## Fe7Ga3 (R-3m), (0001)-oriented surface
r2SCAN results
work function Φ: 4.29 eV

## N2ScTi2 (R-3m), (01-18)-oriented surface
r2SCAN results
work function Φ: 2.92 eV